Simulation summary

[HSE] rutile SnO2 [P42/mnm], F on O's site next to Zn on Sn's site, charge 0, spin 1/2, about Cs symmetry, nucleus: Sn with 6 O at 2.03 to 2.09 Å, 4.8 Å from the atom with the most spin, mean of 2 alike (remark: the isotropic part lacks core polarization): smallest-magnitude ¹¹⁹Sn A-tensor principal component = 11.1 MHz, intermediate-magnitude principal value of the ¹¹⁹Sn hyperfine tensor = 14.1 MHz, largest-magnitude ¹¹⁹Sn A-tensor principal component = 14.2 MHz